HgMgSe₂ (Cm, no. 8) / DFT-r2SCAN / theoretical bandgap energy 1.02 eV
NiCr₄V₅ (P4/mmm, no. 123), (110) surface plane, 4.1 Å film / DFT-HSE06 / theoretical bandgap energy 0.00 eV
CuMnBiSe3 (P21/m), (100) surface, 15.1 Å film / DFT-HSE06 (remark: not the ground state) / theoretical bandgap energy 0.68 eV
Sc₂As (P4/nmm, no. 129), (001) surface plane, 7.4 Å film / DFT-HSE06 / theoretical bandgap energy 0.00 eV
AlRhIrMg (F4̄3m, no. 216), (110) surface plane, 8.5 Å film / DFT-HSE06 / theoretical bandgap energy 0.00 eV
Nb₂Ta₉ (C2/m, no. 12) / HSE12 / theoretical bandgap energy 0.00 eV
InGaAs2 (R-3m), (11-20) surface, 3.9 Å film / DFT-r2SCAN / theoretical bandgap energy 0.00 eV; vs experiment: Ga0.5In0.5As (alloy, F-43m): band gap = 0.72 eV (polycrystal, 300 K, direct, n = 5e16 to 2.5e18 cm-3, photoconductivity)
Ni₄CoFe₅ (P4/mmm, no. 123), (110) surface plane, 5.2 Å film / r2SCAN+rVV10 / theoretical bandgap energy 0.00 eV
Ga₅BAs₆ (Pm, no. 6) / PBEsol0 / theoretical bandgap energy 1.72 eV
Ag₂GeS₂Se (Cmc2₁, no. 36), (110) surface plane, 12.0 Å film / DFT (LDA) / theoretical bandgap energy 0.94 eV
SnNb₂Hf (P2₁/m, no. 11), (100) surface plane, 4.2 Å film / HSE12 / theoretical bandgap energy 0.00 eV
V₃TiC₂P₂ (P3m1, no. 156), (112̄0) surface plane, 4.6 Å film / DFT-HSE06 / theoretical bandgap energy 0.00 eV
AlCuSSe (Cc, no. 9), (010) surface plane, 3.8 Å film / HLE16 / theoretical bandgap energy 3.39 eV
AlIr₃V₂ (P4/mmm, no. 123) / HSEsol+SOC / theoretical bandgap energy 0.00 eV
Bi5SbS9 (Cm) / PBE0 / theoretical bandgap energy 1.77 eV
SnAg₂Te₃ (Cmc2₁, no. 36) / r2SCAN+D3(BJ) / theoretical bandgap energy 0.26 eV; vs experiment: SnAg2Te3 (phase not stated): band gap = 0.08 eV (thermal gap, transport)